First-principles data

## S_Ni defect 3.3 Å beneath the Ni/Si-terminated (010) surface of NiSi, b < a < c setting
rev-vdW-DF2 results
S height above the topmost atoms of the clean surface: -3.16 angstrom
S displacement from the ideal lattice site: 0.69 angstrom
S–Ni nearest-neighbour distance: 2.21 angstrom
S–Si nearest-neighbour distance: 2.24 angstrom
Bader net atomic charge Q(S): -1.29 e
Δr_max (host atoms): 0.42 angstrom